crystal & space group & system & method & remark & surface energy [J/m2] \\
\hline
AgPt & P4/nmm, No. 129 & (110) slab, t$_{film}$ = 7.9 Å & mBEEF & doubtful: it includes the strain energy of another functional's geometry & 1.29 \\
ZrPdSn & P63/mmc & (10-10) surface, 12.1 Å film & DFT-HSE06 & doubtful: it includes the strain energy of another functional's geometry & 1.57 \\
NiCaCN & P4/nmm, No. 129 & (100) slab, t$_{film}$ = 6.8 Å & TM & doubtful: it includes the strain energy of another functional's geometry & 1.66 \\
GaAg$_{2}$PdF$_{6}$ & P-1, No. 2 & (110) slab, t$_{film}$ = 6.5 Å & DFT-HSE06 & doubtful: it includes the strain energy of another functional's geometry & 0.31 \\